Simulation summary

formula  space group  system  functional  remark  result  experiment
K3Mo2O7I  P63/mmc  Nb substituting for Mo, 1 in 4  PBEsol  -  net spin moment of the cell 1 μB; largest spin moment on one atom 0.340 μB  -
HgCd2Be2Te5 (11-20) surface  #160  4.3 Å film  PBE+D3(BJ)  -  electron affinity 2.83 eV  -
wurtzite AlN  #186  Pb substituting for Al (PbAl), under +1% of biaxial strain in the (0001) plane, 6.25% Pb  PBEsol  -  net spin moment of the cell 0.969 μB; largest spin moment on one atom 0.165 μB  -
Bi2STe2  -  sheet  revPBE+D3(BJ)  -  computed band gap 1.01 eV  -
Ag  #12  -  revTPSS  -  density of states within about 0.4 eV of the Fermi level 0.274 states/eV per atom  -
ZrPI  -  neutral antisite Zr on the I sublattice (ZrI) in a sheet, 36-atom cell  PBEsol  doubtful  electron affinity 5.05 eV  -
HfBa2Si2O8  #100  -  LDA  -  volume 14.6 Å³/atom  -
NiCoFe2 (110) surface  #123  8.2 Å film  PBE  -  mean distance to the nearest neighbour 2.406 Å; distance between the film's outermost nuclei 6.361 Å; shortest distance between two atoms 2.381 Å  -
Pt2Mo-type Ni2V (001) surface  -  11.3 Å film  r²SCAN  doubtful: it includes the strain energy of another functional's geometry  surface energy 2.98 J/m2  -
MoW3Se4Te4  #6  Cl substituting for Te (ClTe) (site 3 of 4), 1 in 8  optB88-vdW  -  substitution energy -1.04 eV  -
WSiC2  P3m1  neutral C vacancy (next to 4 W), 32-atom cell, from the pure elements  PET-OMAD-S (machine-learned potential)  -  formation energy 0.00 eV  -
shcherbinaite (V2O5)  -  (010) face, 11.5 Å film  PBEsol  -  electron affinity 5.49 eV  V2O5 (Pmmn): electron affinity 6.46 eV